Computed values

Formula	Symmetry	Case	experimental value	Method	Remark	Result
hexagonal SrAuAs	P-6m2	neutral interstitial O (O_i), 36-atom simulation cell	-	HSE	-	electronic density of states near the Fermi level (within about 0.4 eV) 0.066 states/eV per atom
monoclinic Pb3Sn3SeTe5(110)	P2/m	t_film = 11.6 Å	-	r²SCAN	-	electron affinity χ 4.0 eV
LaLu2NbO7	Cmcm	-	-	GGA-PBEsol	-	calculated band gap 2.8 eV
monoclinic MnPd3Pt2	C2	-	-	GGA-PBEsol	not the ground state	V/N 15 Å³/atom
monoclinic Ca4PBr5(010)	C2/m	t_film = 4.2 Å	-	HSE	-	VBM depth below vacuum 5.1 eV
tetragonal CaAg2SnS4	I-42m	P dopant on a S site (PS), site fraction 1/16	-	HSE	doubtful: a missing or small moment may come from starting with too little spin, or none	calculated maximum gap around the Fermi energy 1.467 eV; calculated energy gap between occupied and unoccupied states 0.000 eV
tetragonal NiPt(001)	I41/amd	t_film = 7.6 Å	-	HSE	-	electronic density of states near the Fermi level (within about 0.2 eV) 0.341 states/eV per atom; spin polarization P close to the Fermi level -45.88 %; maximum local spin moment 1.327 Bohr magnetons
tetragonal Zn3S2Se	P-4m2	Te dopant on a Se site (TeSe), site fraction 1/8	-	GGA-PBEsol	-	energy of substitution 0.8 eV
LaRh2GaGe	I4mm	Zn substituting for Ga, 1 in 5	-	r²SCAN	-	energy of substitution 0.8 eV
cubic Ba4Sr4CuAg3Sb4	P-43m	-	-	r²SCAN	-	formation energy -0.8 eV/atom
TaNb14Rh	P4/mmm	neutral Rh-on-Nb antisite (site 5 of 5), 32-atom cell	-	HSE	-	electronic density of states near the Fermi level (within about 0.4 eV) 0.848 states/eV per atom
Ag3AuS2	Ibam	-	Ag3AuS2 (uytenbogaardtite, R-3c): density = 8.45 g/cm³ (calculated from cell, X-ray)	HSE	-	unit-cell parameter a 5.247 Å; lattice constant b 12.67 Å; lattice constant c 7.321 Å; calculated density 7.981 g/cm3; average distance from each atom to its closest neighbor 2.475 Å; smallest interatomic separation 2.361 Å
rhombohedral V4Pt(10-11)	R-3m	t_film = 10.5 Å	-	TASK	-	electronic density of states near the Fermi level (within about 0.2 eV) 0.936 states/eV per atom
monoclinic tungsten diphosphide (WP2)	C2/m	Al dopant on a W site (AlW), site fraction 1/12	-	HSE	-	electronic density of states near the Fermi level (within about 0.4 eV) 0.198 states/eV per atom
monoclinic K4AgAuP2	C2/m	neutral K-site vacancy (VK), 32-atom simulation cell	-	r²SCAN	-	total magnetization of the cell 1 Bohr magnetons; maximum local spin moment 0.086 Bohr magnetons
cubic LiCu3MnSe4	P-43m	neutral Mn antisite on the Li site (MnLi), 36-atom simulation cell	-	HSE	-	total magnetization of the cell 18 Bohr magnetons; maximum local spin moment 4.357 Bohr magnetons
Ru2Al3	I4/mmm	Li substituting for Al (next to 6 Al and 8 Ru), 1 in 15	-	r²SCAN	-	electronic density of states near the Fermi level (within about 0.4 eV) 0.412 states/eV per atom
monoclinic Ag2CdGeSTe3	Cm	-	-	HSE	-	unit-cell parameter a 8.632 Å; lattice constant b 8.827 Å; lattice constant c 7.536 Å; calculated density 5.679 g/cm3; average distance from each atom to its closest neighbor 2.507 Å; mean separation ⟨d⟩ between silver and its 4 closest neighbors 2.732 Å
tetragonal Ir5Sn7	I4mm	Sb dopant on a Sn site (SbSn) (site 2 of 3), site fraction 1/21	-	vdW-DF	-	electronic density of states near the Fermi level (within about 0.4 eV) 0.379 states/eV per atom
triclinic Ti2TaNb3(010)	P-1	t_film = 5.3 Å	-	GGA-PBEsol	-	γ_surf 2.5 J/m2
tetragonal BeTl2GeTe4(001)	I-42m	t_film = 13.1 Å	-	HSEsol	-	calculated band gap 0.8 eV
hexagonal MgZr6Bi2(10-10)	P-62m	t_film = 20.2 Å	-	r²SCAN	-	average distance from each atom to its closest neighbor 2.922 Å; distance between the top and bottom atomic planes of the slab 18.28 Å; smallest interatomic separation 2.742 Å
cubic WSTe	F-43m	As dopant on a S site (AsS), site fraction 1/16	-	r²SCAN	doubtful: the cells may differ in a second way, such as a distortion that only some of them made, so their differences needn't come from the stated change	unit-cell parameter a 10.30 Å; relative variation of the volume per atom 0.430 %
tetragonal GaAl4N5(100)	I-4	t_film = 10.4 Å	-	GGA-PBEsol	-	VBM depth below vacuum 5.7 eV